{"formula": "zincblende SnGe(110) surface", "case": "11.0-Å-thick slab passivated with hydrogen", "xc": "GGA-PBE", "slab thickness between the outermost non-H nuclei [angstrom]": 8.673, "smallest separation between two non-hydrogen atoms [angstrom]": 2.657}
{"formula": "monoclinic HfZrS2Te2", "sg": "Pm, monoclinic", "case": "2D slab, 1 layer thick", "xc": "optB88-vdW", "remark": "doubtful", "D(E) averaged from about 0.2 eV below to about 0.2 eV above EF [states/eV per atom]": 0.155}